Within PET-OMAD-S (machine-learned potential), tetragonal CuAgBr2 in P4/mmm (remark: doubtful: the cell and its end members may not have kept one structure) is found to have an enthalpy of mixing ΔH_mix from the Fm-3m end members AgBr and CuBr of 45.10 meV per atom.